* AlCo₂Ta (P4/mmm), (110) facet, 7.9 Å thin film: r2SCAN work function 4.59 eV
* C49 titanium disilicide (Cmcm), (001) facet, 9.0 Å thin film: LDA work function 4.69 eV; vs measured: TiSi2 (Fddd): work function = 3.95 eV
* 3R-MoSSe (R3m), sheet, 4 layers: r2SCAN+rVV10 (remark: doubtful) work function 5.95 eV
* Al₃NiPt (P3m1), (112̄0) facet, 4.1 Å thin film: LDA work function 4.95 eV
* Ag₂Sr (Imma), (110) facet, 6.2 Å thin film: PBE+D3(BJ) work function 3.26 eV
* ordered Sn₀.₅Ge₀.₅C, neutral germanium-site vacancy (V_Ge) in a sheet, supercell size: 32 atoms: PBE work function 4.50 eV
* 1T-TiSe2 (P-3m1), sheet, 2 layers: rev-vdW-DF2 work function 5.53 eV
* Nb2BP (P63/mmc), (11-20) surface, 6.7 Å film: PBE work function 4.16 eV